r2SCAN+rVV10 run on tin molybdenum oxide SnMoO4 (space group I4_1/a) finished: volumetric mass density = 5.54 g/cc, decomposition energy (negative if stable) = 173 meV per atom, atomization energy per atom = 5.36 eV/atom
r2SCAN+rVV10 run on cubic SrThO3 finished: volumetric mass density = 6.56 g/cc, decomposition energy (negative if stable) = 367 meV per atom, atomization energy per atom = 6.78 eV/atom [experiment: SrThO3 (perovskite): density 7.068 g/cm³ (from unit-cell volume)]